[PBEsol (partly with r2SCAN force constants) + T-matrix and Boltzmann transport] zinc-blende SiC, Mg substitutional on C (MgC), charge state 0, off-center Mg resembling a vacancy-interstitial pair, defect density 1e20 cm⁻³ (remark: the same calculation in r2SCAN missed its lab check; may not be converged in the phonon mesh; from a small supercell, whose images affect the defect strongly): lattice thermal conductivity at 200 K = 201 W/(m K), lattice thermal conductivity at 400 K = 119 W/(m K), lattice thermal conductivity at 600 K = 88.3 W/(m K)